Calculations on a vacancy of P in free-standing monolayer phosphorene with rev-vdW-DF2 (remark: depends on the cell's size; such values missed their lab check) yield a (+1/0) CTL above the VBM of -0.32 eV, a (+1/0) CTL below the CBM of 1.11 eV and an ε(+1/0) − E_vac of -5.48 eV.
With optB86b-vdW, we obtain for bilayer H-MoTe2 with 3R-type AbA BcB stacking (8 GPa out-of-plane compression, bottom-to-top site notation, anions capitalized) (remark: not checked against measurements) a potential step (top vacuum minus bottom vacuum) of -127.9 mV, a rigid-layer shear (C) mode frequency of 31.8 1/cm, a layer-breathing mode (LBM) frequency for rigid layers of 51.5 1/cm, a splitting between the two highest valence bands at K of 172 meV and a site-averaged interlayer electrostatic potential difference φ_upper − φ_lower of -120.8 mV.